First-principles data

Calculations on In3AlP2Sb2 (Pm) with DFT-r2SCAN yield a volume per atom of 28.8 Å^3/atom.

Calculations on MoO2 (C2/m) with DFT-r2SCAN yield an E_form of -1.99 eV per atom. Measurements on MoO2 (P21/c) find a formation enthalpy of -588.9 kJ/mol (298 K).